r2SCAN+rVV10 run on C₄H₁₂F₆N₂Si (space group #15) finished: electron mass (at 13° from the normal to the ab plane) = 0.79 m_e, electron mass (along b) = 1.0 m_e, electron mass (at 13° from a) = 2.2 m_e
r2SCAN meta-GGA run on Sr-åkermanite (Sr2MgSi2O7) (space group P-421m) finished: electron mass (in the ab plane) = 0.45 m_e, electron mass (along c) = 0.49 m_e
r2SCAN+rVV10 run on Rb₆Au₂BrCl₃ (space group #12) finished: electron mass (along b) = 0.62 m_e, electron mass (at 4° from the normal to the ab plane) = 0.67 m_e, electron mass (at 4° from a) = 0.99 m_e
r2SCAN+rVV10 run on C₁₈H₁₃NO (space group #15) finished: electron mass (along c) = 2.4 m_e, electron mass (normal to the bc plane) = 2.9 m_e, electron mass (along b) = 5.1 m_e
r2SCAN+U run on copper nickel oxide Cu₂NiO₃ (space group #59) finished: electron mass (along a) = 1.5 m_e, electron mass (along b) = 5.5 m_e, electron mass (along c) = 15 m_e
r2SCAN meta-GGA run on double perovskite Pb₂MgTeO₆ (space group #148) finished: electron mass (in the ab plane) = 0.69 m_e, electron mass (along c) = 0.55 m_e
r2SCAN meta-GGA run on CdTcO₄Cl (space group #12) finished: electron mass (along b) = 2.3 m_e, electron mass (at 6° from [101]) = 6.4 m_e, electron mass (along [10−1]) = 16 m_e
r2SCAN meta-GGA run on Nd3GaO6 (space group Cmc21) finished: electron mass (along a) = 0.48 m_e, electron mass (along b) = 0.52 m_e, electron mass (along c) = 0.53 m_e